Calculated properties

Q: What does PBE0-D3(BJ)/SMD//B3LYP-D4 give for Ge–N bond breaking by acid (H3O⁺) hydrolysis at an oxidized germanium nitride surface in water (cluster model: GeF3-NHGe(OH)3) (associative attack at 1 molar etchant, with 3 more water molecules included explicitly) (remark: this method missed its lab check; in ωB97M-V/SMD it lies below a neighboring minimum, so is no barrier from that side; probably too high, as the hydronium must stay beside the bond)?
A: The Gibbs free energy change at 25 °C from the separated reactants to transition state 1 (Ge-O bond-forming step) is 26.9 kJ/mol and the ΔG(separated reactants → H-transfer TS3) at 25 °C is -4.6 kJ/mol.

Q: What does r2SCAN-D4/SMD//B3LYP-D4 give for the aqueous cleavage of the Si-O bond of SiF3-OSi(OH)3 (a cluster model of SiO2) by acid hydrolysis with H3O⁺ (6 further explicit waters, etchant at 1 mol/L, associative path) (remark: this method missed its lab check; no saddle was found, so a constrained structure stands in for it; probably too high, as the hydronium must stay beside the bond)?
A: The Gibbs free energy of the first transition state (Si-O bond formation and H transfer) relative to the separated reactants at 25 °C is 31.0 kJ/mol.

Task: estimate the r2SCAN-D4/SMD//B3LYP-D4 result for H3PO4-induced Zr–N bond rupture in the oxidized zirconium nitride surface model Zr(OH)3-NH2 under aqueous conditions (plus 3 explicit H2O, etchant conc. 1 M, route beginning with attachment of the incoming group to the metal) (remark: this method missed its lab check; includes the metal's uptake of water; the metal may hold too few waters).
Answer: Gibbs free energy change at 25 °C from the separated reactants to transition state 1 (Zr-O bond-forming step) -95.6 kJ/mol

Q: What does DLPNO-CCSD(T)/CBS//B3LYP-D4 plus ωB97M-V/SMD solvation give for the aqueous cleavage of the Si-O bond of Si(OSiH3)F2-OSiH3 (a cluster model of SiO2) by acid hydrolysis with H3O⁺ (1 further explicit water, etchant at 1 mol/L, associative path) (remark: this method missed its lab check; in ωB97M-V/SMD it lies below a neighboring minimum, so is no barrier from that side; with so few waters the separated reactants lie too high, so the etchant seems too reactive)?
A: The Gibbs free energy change at 25 °C from the separated reactants to transition state 1 (Si-O bond-forming step) is 87.3 kJ/mol.

Q: What does PBE0-D3(BJ)/SMD//B3LYP-D4 give for the aqueous oxidation of the Si-H bond of SiF3-H by H2O2 with F⁻ (3 extra explicit H2O, preassociated etchant at 1 mol/L, multistep oxidation) (remark: this method missed its lab check; no saddle was found, so a constrained structure stands in for it)?
A: The Gibbs free energy change at 25 °C from the separated reactants to transition state 1 (Si-O bond-forming step) is 24.1 kJ/mol.

Q: What does LC-ωPBE-D3(BJ)/SMD//B3LYP-D4 give for NH3-mediated water attack that cleaves the Si–O bond of Si(CH3)2(OH)-OSi(OH)3 (a molecular model of a low-κ organosilicate) in aqueous solution (associative attack at 1 molar etchant, with 3 more water molecules included explicitly) (remark: this method missed its lab check; in ωB97M-V/SMD it lies below a neighboring minimum, so is no barrier from that side)?
A: The Gibbs free energy of the first transition state (Si-O bond formation and H transfer) relative to the separated reactants at 25 °C is 66.7 kJ/mol.

Q: What does ωB97M-V/C-PCM//B3LYP-D4 give for pure-water hydrolysis of Si-O in Si(CH2CH2CF3)(OH)2-OSiH3, a cluster model of a low-κ film or a silane monolayer (3 additional explicit water molecules, pure water, associative mechanism) (remark: this method missed its lab check; in ωB97M-V/SMD it lies below a neighboring minimum, so is no barrier from that side)?
A: The ΔG_TS1 vs. isolated reactants (Si–O bond making plus 2 H transfers, T = 25 °C) is 106.6 kJ/mol and the ΔG(TS2, Si–O cleavage + H transfer) vs. separated reactants at 25 °C is 101.9 kJ/mol.

Task: estimate the ωB97M-V/C-PCM//B3LYP-D4 result for the aqueous cleavage of the Zn-O bond of Zn(OH)(H2O)2-OZn(OH)(H2O)2 (a cluster model of an oxide of In, Ga, Zn or Sn, such as IGZO or ITO) by HO2⁻ (keeping its O-O bond) (plus 3 explicit H2O, etchant conc. 1 M, route beginning with attachment of the incoming group to the metal) (remark: this method missed its lab check; in ωB97M-V/SMD it lies below a neighboring minimum, so is no barrier from that side; includes the metal's uptake of water; the metal may hold too few waters; forms with a further bridge, which can be much lower, were left out).
Answer: Gibbs free energy of the first transition state (Zn-O bond formation and H transfer) relative to the separated reactants at 25 °C -47.0 kJ/mol

Task: estimate the PBE0-D3(BJ)/SMD//B3LYP-D4 result for the wet-etch step in which aqueous OH⁻ and N(CH3)4⁺ together break the Si-O bond of the SiO2 model Si(OH)F2-OSi(OH)3 (associative route in 1 M pre-associated etchant with 3 extra explicit solvent waters) (remark: this method missed its lab check; in ωB97M-V/SMD it lies below a neighboring minimum, so is no barrier from that side).
Answer: Gibbs free energy change at 25 °C from the separated reactants to transition state 1 (Si-O bond-forming step) -19.7 kJ/mol

Task: estimate the ωB97M-V/C-PCM//B3LYP-D4 result for the aqueous Si–Ge oxidation reaction between H2O2 and the Si(OH)3–Ge(SiH3)3 molecular cluster model of SiGe (stepwise oxidative pathway, 1 M etchant, 3 added explicit waters) (remark: this method missed its lab check; in ωB97M-V/SMD it lies below a neighboring minimum, so is no barrier from that side).
Answer: Gibbs free energy of the first transition state (Si-O bond formation and H transfer) relative to the separated reactants at 25 °C 71.9 kJ/mol

Task: estimate the PBE0-D3(BJ)/SMD//B3LYP-D4 result for the aqueous cleavage of the Si-Si bond of SiF3-SiH2PH2 (a cluster model of phosphorus-doped silicon) by OH⁻ (associative attack at 1 molar etchant, with 3 more water molecules included explicitly) (remark: this method missed its lab check; no saddle was found, so a constrained structure stands in for it).
Answer: Gibbs free energy of the first transition state (Si-O bond formation and H transfer) relative to the separated reactants at 25 °C 44.8 kJ/mol

Task: estimate the PBE0-D3(BJ)/SMD//B3LYP-D4 result for Si-H oxidation in Si(SiH3)2F-H by H2O2 with F⁻ in water (Si cluster model) (3 extra explicit H2O, preassociated etchant at 1 mol/L, multistep oxidation) (remark: this method missed its lab check; no saddle was found, so a constrained structure stands in for it).
Answer: Gibbs free energy of the first transition state (Si-O bond formation and H transfer) relative to the separated reactants at 25 °C 34.1 kJ/mol